{"compound": "InSb₂GaAlAs₅", "space_group": "Cm, monoclinic", "method": "PBEsol", "remark": "doubtful: the cell and its end members may not have kept one structure", "energy of mixing ΔE_mix (reference states: In₃GaAlAs₅ and Sb₃GaAlAs₅, both in space group Cm) [meV per atom]": 103.8}